Crystal & Symmetry & Case & Functional & Surface energy γ [J/m²] \\
\hline
Zn8Hf9N18 & P3m1 & (11-20) surface & r2SCAN & 1.34 \\